Compound, Symmetry, System, Theory, Remark, Result
H diffusion along the coincidence interface of Mo(110) with N-terminated TiN(111), -, "matched at 14:13 surface cells, rotated by 0.8°, TiN strained by 0.2% and -2.7%", r2SCAN, this method missed its lab check; an idealized interface, "activation energy including any defect formation (along [-111]) 0.71 eV; activation energy including any defect formation (along [1-12]) 0.71 eV; activation energy in the easiest direction minus the bulk's 0.54 eV; activation energy in the easiest direction minus the bulk's, plus the segregation energy -0.21 eV"
zero-bias MIM junction of FE ZrO2(001) (Pca2_1) with W(110) on both sides, -, "8 cation planes thick, bcc W strained to fit the film, abrupt single-domain model, polarization counted from cubic fluorite, with 1/2 O removed for each outermost cation at its top interface, polarized away from the top interface", r2SCAN+rVV10, not checked against measurements, shift of the top interface's electron barrier from the stoichiometric interface's -0.20 eV
fluorinated m-HfO2(-111) at a coverage of 18.3 F atoms nm⁻², -, "N atom (bonded to 3 H, and to Hf of the surface; donating an H bond to F) of intact adsorbed NH3, at a coverage of 0.76/nm²", PBEsol ΔSCF on r2SCAN+rVV10 geometries, "its lab check passed, but had no case like this; the surface is metastable, as it has a lower form; a bond of the surface opens", "core-level N 1s binding energy (from the vacuum level of the adsorbate-free surface, calibrated to one measured line) 406.75 eV"
a-GaZnO (Ga:Zn = 1:1), -, "Ga atom (with a share of the trapped electrons; neighbours O at 1.85, 1.86 and 1.94 Å; nearest metal Ga at 2.31 Å; 1.98 Å from the defect) at an O vacancy holding one H (charge -1; as H on metal; the missing O was bonded to 2 Ga and 1 Zn; nearest metals Ga at 1.4 Å, Ga at 2.0 Å, Zn at 2.0 Å, Ga at 3.3 Å and Ga at 3.5 Å)", HSE06 ΔSCF on r2SCAN geometries, "not checked against measurements; a learned potential made the glass; metals trap two of the electrons; includes a lasting rearrangement of the glass; without the cell's charged background, about 0.2 eV higher per unit of positive charge", core-level Ga 2p binding-energy shift (relative to its element's mean in the defect-free film) -0.66 eV
nitrogen vacancy (V_N) close to the interface between amorphous Al2O3 and amorphous Si3N4, -, "4.1 Å inside amorphous Si3N4 from interface 2, site with 2 bonds to Si, EF set at EV of amorphous Si3N4, exchange with N2 molecules", HSE06, one site in one model; its rebonding leaves an atom further out short of a bond; not converged with the cell's size; not checked against measurements, formation energy (charge +3) -0.95 eV
the aqueous cleavage of the Ta-O bond of TaO(OH)2-OTaO(OH)2 (a cluster model of Ta2O5) by HF, -, "2 further explicit waters, etchant at 1 mol/L, a path on which the metal first binds the new group", r2SCAN-D4/SMD//B3LYP-D4, "this method missed its lab check; the change with temperature is unreliable; the vibrations don't confirm a saddle; the metal has fewer neighbors than in many solids, so may react far more easily than its film; the metal may hold too few waters; ωB97M-V's barriers on metals are below measured ones; forms with a further bridge, which can be much lower, were left out", "log10 of the Eyring rate per bond in s⁻¹ (80 °C, 1 mol/L of etchant) 3.1"
(001) SnF4 surface, -, "reaction Sn(OCH3)2* + F* + Si(CH3)3(OCH3)(g) → Sn(OCH3)3* + SiF(CH3)3(g) at a top Sn atom (originally bonded to 6 F), 1.65 nm² supercell", rev-vdW-DF2//r2SCAN+rVV10, not checked against measurements, reaction energy of the ligand's uptake -0.41 eV
diffusion of the pair of substitutional C and a vacancy on Si sites along the coincidence interface of tetragonal MoSi2(110) with Ta-terminated WC-type TaN(0001), -, "coincidence-site match of 4:9 surface cells, θ = 0.1°, TaN strain 2.8%, 2.5%", r2SCAN, "this method missed its lab check; an idealized interface; may be too low, as the bulk's cell is small", "migration barrier in the easiest direction minus the bulk's, plus the segregation energy -2.11 eV"
orthorhombic titanium disilicide, Fddd, "random substitution of silicon by sulfur, 6.2 defects per 100 lattice sites, i.e. 9% of the Si sublattice", PBEsol, -, typical distance from S to the nearest S 3.15 Å; typical distance from S to the nearest Ti 2.46 Å; typical distance from S to the nearest Si 2.56 Å; typical distance from Ti to the nearest Ti 3.11 Å; typical distance from Ti to the nearest Si 2.52 Å; typical distance from Si to the nearest Si 2.48 Å
Si-Ge bond breaking by HF2⁻(aq) in SiGe modeled as a SiH2(GeH3)-GeH3 cluster, -, "etchant 1 mol dm⁻³, 1 additional explicit solvent water, associative mechanism", DLPNO-CCSD(T)/CBS//B3LYP-D4 plus ωB97M-V/SMD solvation, "this method missed its lab check; with so few waters the separated reactants lie too high, so the etchant seems too reactive", "Gibbs energy of the reactant complex relative to the separated reactants (25 °C) 33.3 kJ/mol; Gibbs energy of the first transition state relative to the separated reactants (Si-F forms, 25 °C) 74.8 kJ/mol; Gibbs energy of the intermediate relative to the separated reactants (adduct, 25 °C) 56.8 kJ/mol; Gibbs energy of the second transition state relative to the separated reactants (Si-Ge breaks and 2 H transfers, 25 °C) 106.2 kJ/mol; Gibbs energy of the product complex relative to the separated reactants (25 °C) -48.5 kJ/mol"
HCOOH on (CH3)3CN-precovered Mo(110) (2.9 (CH3)3CN/nm²), -, supercell area of 1.75 nm², RPBE//rev-vdW-DF2, the same calculation in rev-vdW-DF2 missed its lab check on clean surfaces, adsorption energy (negative if bound) 0.13 eV
"SiMe3Cl adsorbed on chlorinated α-Al2O3(0001), with 5.1 terminal Cl and 5.1 bridging OH per nm²", -, "coverage 0.73 per nm², intact", r2SCAN+rVV10, -, "shortest hydrogen bond (O-H···Cl, from the surface's H to the acceptor) 2.09 Å; largest change in Si-Cl bond length on adsorption 0.057 Å"
scission by aqueous HF2⁻ of the Hf–N bond in a Hf(OH)3-NHHf(OH)3 cluster modeling the oxidized surface of hafnium nitride, -, "microsolvated by 3 extra waters, 1 mol/L etchant, metal binds the entering ligand first", r2SCAN-D4/SMD//B3LYP-D4, "this method missed its lab check; no saddle was found, so a constrained structure stands in for it; includes the metal's uptake of water; the metal may hold too few waters; forms with a further bridge, which can be much lower, were left out", "Gibbs energy of the third transition state relative to the separated reactants (Hf-N breaks, 25 °C) -176.9 kJ/mol"
disilicon dinitride oxide, -, "recoil event initiated on the oxygen sublattice, sinoite structure, axes c < b < a, PKA bonded to 2 Si, 200-atom supercell, 0 K, recoil about 3° off [010] and 74° from the nearest bond direction, impact parameter 1.6 Å to the Si atom 0.4 Å ahead, single trajectory at 18.8 eV PKA energy", r2SCAN molecular dynamics, -, distance of the struck atom from its site (at 2.99 fs) 0.45 Å; distance of the struck atom from its site (at 3.74 fs) 0.56 Å; distance of the struck atom from its site (at 6 fs) 0.88 Å; distance of the struck atom from its site (at 8.33 fs) 1.20 Å; distance of the struck atom from its site (at 12.53 fs) 1.70 Å; distance of the struck atom from its site (at 18.79 fs) 2.27 Å
H interstitial near the interface of fully strained Al0.5Ga0.5N on GaN(0001), -, "d = 6.3 Å from interface 1 into Al0.5Ga0.5N, the Ga face (0001) of GaN against Al0.5Ga0.5N, Ga_1N_1 bonding for q = +1, Al_1Ga_2 bonding for q = -1", TASK, "one site in one model; a metastable level in HSE06; the H stays a proton, with its electrons on the stack's own atoms; its depth differs with its charge; the same calculation in HSE06 missed its lab check", transition level above valence band of GaN (0/-1) 1.35 eV
"Zn/W co-substituted Pca2₁ Hf0.5Zr0.5O2 (Zn on 6.25% of cation sites, W on 6.25% of cation sites)", -, "zero pressure, one Hf14Zr14Zn2W2O64 SQS", HSE06 on r2SCAN+rVV10 geometries, not checked against measurements, calculated band gap (counting any defect levels) 3.95 eV